Computed values

We ran r²SCAN+rVV10//rev-vdW-DF2 on the decomposition of surface-bound CH3CH2CHCH2 to surface-bound CH3CHCHCH2 and hydrogen adatom on Ru(10-11) (remark: the same calculation in rev-vdW-DF2 missed its lab check) and found that its activation barrier relative to the adsorbed reactant is 0.13 eV and its saddle-point energy with respect to the gaseous reactant is -1.93 eV.
We ran rev-vdW-DF2 on the bond-breaking step MoOCl4* → MoOCl3* + Cl* on boron-precovered molybdenum (110), 23.2 B nm⁻² (1.12 nm² cell) (remark: this method missed its lab check on clean surfaces' barriers; an adsorbed state may be short-lived) and found that its activation barrier relative to the adsorbed reactant is 0.20 eV.
We ran RPBE//rev-vdW-DF2 on the reaction BCl2* → BCl* + Cl* on Rh(111) and found that its activation barrier relative to the adsorbed reactant is 0.13 eV.